{"compound": "amorphous In-Ga-O with In:Ga = 2:1", "system": "O atom (bonded to 3 In and 1 Ga; 3.39 Å from the defect) at an O vacancy (charge +2; the missing O was bonded to 4 In; nearest metals In at 2.1 Å, In at 2.2 Å, In at 2.4 Å, In at 2.7 Å and In at 3.2 Å)", "method": "r2SCAN meta-GGA", "remark": "not checked against measurements; a learned potential made the glass; without the cell's charged background, about 0.2 eV higher per unit of positive charge; with the core hole its sign may differ", "initial-state chemical shift of the O 1s binding energy from its mean in the defect-free film [eV]": -0.18, "ΔEB(O 1s, initial state) with respect to the same site in the defect-free cell [eV]": -0.20}
{"compound": "amorphous multicomponent oxide with In, Ga and Zn cations in a mole ratio of 1:3:2", "system": "O atom (bonded to 2 Ga and 1 Zn; 1.67 Å from the defect) at interstitial H (charge +1; as a hydroxyl; nearest metals Ga at 2.4 Å, Ga at 2.5 Å, Ga at 2.5 Å, Zn at 2.6 Å and In at 3.1 Å)", "method": "r2SCAN meta-GGA", "remark": "not checked against measurements; a learned potential made the glass; without the cell's charged background, about 0.2 eV higher per unit of positive charge; with the core hole its sign may differ", "initial-state chemical shift of the O 1s binding energy from its mean in the defect-free film [eV]": 0.74, "ΔEB(O 1s, initial state) with respect to the same site in the defect-free cell [eV]": 0.60}